compound; system; theory; remark; in-plane biaxial strain of the CuInP₂Se₆ layer [%]; magnitude of the vacuum-level difference across a freestanding CuInP₂Se₆ layer on this lattice [V]; in-plane biaxial strain of the HfS₂ layer [%]
ML HfS₂ atop polar ML CuInP₂Se₆; √3×√3 on 1×1 cells, rotated by 30°, the polar layer strained to fit; r²SCAN+rVV10; not checked against measurements; -2.08; 0.374; 0.00